First-principles data

Zr₂Mn₅Sn₃ (space group P4/nmm, tetragonal) / r²SCAN / volume per atom 18.8 Å³ per atom